Calculated properties

r2SCAN+rVV10 with HSE06 band edges run on Pm-3m YPd3(110) on P-4m2 InGaP2(100) [zincblende (110)] (remark: this method failed a lab check: a barrier's change between two metals on one substrate) finished: n-type SBH = 1.14 eV, p-type SBH = 0.64 eV
r2SCAN with hybrid band edges run on amorphous Si0.9Al0.1O1.19N0.51 on 4H-SiC (remark: a learned potential made the glass; this method failed a lab check: barrier for electrons) finished: conduction band offset (Si0.9Al0.1O1.19N0.51 relative to 4H-SiC) = 2.289 eV